Simulation summary

V8Os (space group I4/mmm), 189Os nuclear gamma resonance (NGR) spectrum
functional: r2SCAN
Os isomer shift relative to a ¹⁸⁹Ir source: -1.63 mm/s